Computed values

Ca3Pt4Si2 [C2/m]; TM; density of states within about 0.4 eV of the Fermi energy 0.480 states/eV per atom
trigonal NbMoSi₂C₄ [P3m1], substitutional Ta impurity at the Mo site, 1/4 substitution; DFT-PBEsol; density of states within about 0.4 eV of the Fermi energy 0.409 states/eV per atom
orthorhombic Ti₃MoRh [Cmcm], (001) facet, 6.6-Å-thick slab; r2SCAN+SOC (remark: doubtful: it includes the strain energy of another functional's geometry); surface energy 2.28 J/m^2
trigonal Au₃In₄Bi₃ [P3m1], (112̄0) facet, 6.7-Å-thick slab; r2SCAN+SOC; vacuum work function 4.15 eV